DFT results

compound	symmetry	theory	result
LiRaCl$_{3}$	P4/mbm	hybrid DFT (HSE06)	calculated direct band gap 6.03 eV
Rb$_{2}$CdZnP$_{2}$	Pmm2	DFT (r2SCAN)	total magnetic moment per atom 0.00 Bohr magnetons per atom